| crystal | system | theory | remark | result |
|---|---|---|---|---|
| pseudomorphic Re on Ir(100) | 1 monolayer | r2SCAN+rVV10 | - | workfunction 5.40 eV; nearest-neighbor distance from the first layer to substrate Ir 2.64 Å; net atomic charge from Bader analysis, per first-layer atom 0.26 e; magnitude of the Hirshfeld spin population N↑ − N↓ per atom in the top layer 0.00 μ_B; top-layer d-band center, εd − EF -0.98 eV |
| the reaction AlF3* → AlF2* + F* on Mo(110) | - | rev-vdW-DF2 | - | r(Al···F) of the scissile bond in the transition structure 3.16 Å; imaginary frequency of the transition state (magnitude, rigid slab) 21 1/cm; q_ads(TS), net Bader charge -0.73 e; ZPVE correction to the forward barrier height -0.03 eV |
| bare Al(111) slab | surface Al atom (bonded to 9 Al, and to Zn of the adsorbate; 0.1 Å above the adsorbate-free surface's top heavy atom; one of 2 alike) beside intact adsorbed ZnEt2, coverage 0.91 per nm² | RPBE ΔSCF on r2SCAN+rVV10 geometries | its lab check passed, but had no case like this; at best metastable, as a reacted form is lower | Al 2p3/2 core-level binding energy (CLBE, Fermi-level reference, aligned to one measured peak) 72.74 eV; XPS chemical shift of Al 2p3/2 from the substrate component 0.10 eV |
| reaction Ru(CH3C(O)CHC(CH2)O)(acac)2* → Ru(acac)2* + CH3C(O)CHC(CH2)O* on Ru(0001) precovered with 15.7 Si per nm² | 1.59 nm² cell, acac: acetylacetonate | optB88-vdW//rev-vdW-DF2 | this method puts whole depositions too far uphill; the search may have missed a lower arrangement of the layer | reaction energy at infinite separation of the adsorbed species -2.16 eV |